According to DFT-r2SCAN, a N$_{\mathrm{i}}$ center in c-silicon (charge 0, Cs symmetry, local vibrational mode: the 3rd highest of 4, mostly of atoms other than the defect's N) has a kinetic energy fraction of the mode localized on a Si neighbor at 1.73 Å from the defect N of 0.47, a fraction of the mode's kinetic energy on a nearby Si atom (larger contribution of 2 such atoms) of 0.23 and a mode kinetic energy fraction on the smaller contributor of 2 nearby Si atoms of 0.22. At the DFT-r2SCAN level, Fe on Ga's site next to interstitial N in wurtzite GaN in P63mc (charge -1, Cs symmetry, local vibrational mode: the 2nd highest of 3) (remark: may lie within the host's longitudinal optical band) shows a fraction of the mode's kinetic energy on one N atom 1.40 Å from the defect N atom of 0.29, a fraction of the mode's kinetic energy localized on the defect's N atom of 0.28, a fraction of the mode's kinetic energy on a nearby N atom (larger contribution of 2 such atoms) of 0.14, a mode kinetic energy fraction on the smaller contributor of 2 nearby N atoms of 0.09 and an angle between the c axis and the displacement of the defect N atom of 75 °.